At the RPBE//r2SCAN+rVV10 level, the reaction Hf* + F* + Hacac(g) → Hf(acac)* + HF(g) at a top Hf atom (originally bonded to 6 F; already out on the surface, 6.3 Å from its lattice site) on fluorinated m-HfO2(-111) with 18.3 F/nm² (rebuilt surface, 1.31 nm² simulation cell) (remark: not checked against measurements; the surface has many rebuilt forms, and lower ones may exist; the surface is metastable, as it has a lower form) shows a reaction energy of the ligand uptake step of 0.45 eV.